Simulation summary

| crystal | space group | system | theory | remark | result |
|---|---|---|---|---|---|
| chalcopyrite cadmium germanium phosphide | I-42d | -1.5% strain applied along the [100] axis | PET-MAD-S 1.6+D3(BJ) (machine-learned potential) | - | elastic strain energy 1.019 meV atom⁻¹; σ_uniaxial (tensile > 0) -0.935 GPa |
| L10 NiFe | - | strained +3.6% in shear between [110] and [001] | CHGNet 0.3.0 (machine-learned potential) | - | elastic strain energy 2.586 meV atom⁻¹; tangential stress 2.184 GPa |
| Si2GeP4 | P21/m | +4.5% uniaxial strain along [001], other dimensions held | PBE | - | elastic strain energy 11.98 meV atom⁻¹; σ_uniaxial (tensile > 0) 3.428 GPa |
| InGaAlN3 | Cmc21 | +1% biaxial strain in the (010) plane | CHGNet 0.3.0 (machine-learned potential) | - | elastic strain energy 1.629 meV atom⁻¹; mean biaxial stress (tension positive) 2.123 GPa |
| MgTi2O4 spinel | Fd-3m | under biaxial strain of -1% in the (001) plane | MACE-MPA-0 (machine-learned potential) | - | elastic strain energy 1.427 meV atom⁻¹; mean biaxial stress (tension positive) -2.064 GPa |
| Ag4CuAl5 | P-6m2 | strained +1.12% in shear between [11-20] and [0001] | EAM (force field) | doubtful: it relaxed to a cell whose proportions differ from the given one's by over 8% | elastic strain energy 0.139 meV atom⁻¹; tangential stress 0.241 GPa |
| B5AlN6 | R3 | +2% uniaxial strain along [0001] | LDA | - | elastic strain energy 5.491 meV atom⁻¹; σ_uniaxial (tensile > 0) 13.59 GPa |
| Cu4NH | P-43m | under biaxial strain of -2.4% in the (001) plane | PBEsol | - | elastic strain energy 1.786 meV atom⁻¹; mean biaxial stress (tension positive) -1.099 GPa |
| Sn2GeSi5 | Cm | -1% uniaxial strain along [100] | GFN1-xTB (tight binding) | - | elastic strain energy 0.619 meV atom⁻¹; σ_uniaxial (tensile > 0) -0.797 GPa |
| LaIr2Si2 | P4/nmm | +1% uniaxial strain along [001] | PBE | - | elastic strain energy 0.844 meV atom⁻¹; σ_uniaxial (tensile > 0) 1.673 GPa |
| anatase-type ZrO2 | I41/amd | +1% uniaxial strain along [001], other dimensions held | PBEsol | - | elastic strain energy 0.773 meV atom⁻¹; σ_uniaxial (tensile > 0) 2.164 GPa |
| TiTaNbCo9 | P4mm | under biaxial strain of +0.8% in the (001) plane | PET-OMAD-S (machine-learned potential) | - | elastic strain energy 1.421 meV atom⁻¹; mean biaxial stress (tension positive) 2.507 GPa |
| Ti3MoSi3Ge | Pm | +3% biaxial strain in the (001) plane | PET-MAD-S 1.6 (machine-learned potential) | - | elastic strain energy 20.75 meV atom⁻¹; mean biaxial stress (tension positive) 7.343 GPa |
| norsethite BaMgC2O6 | R-3m | +2.25% (10-10) biaxial strain, out-of-plane dimension fixed | PET-OMAD-S (machine-learned potential) | - | elastic strain energy 6.340 meV atom⁻¹; mean biaxial stress (tension positive) 3.526 GPa |
| CSi9 | Cm | uniaxial ε_[001] = -3.6%, ε_⊥ = 0 | r2SCAN | - | elastic strain energy 18.33 meV atom⁻¹; σ_uniaxial (tensile > 0) -9.318 GPa |
| Co2PtNi | C2/m | +2.4% biaxial strain in the (001) plane | EAM (force field) | - | elastic strain energy 6.896 meV atom⁻¹; mean biaxial stress (tension positive) 3.667 GPa |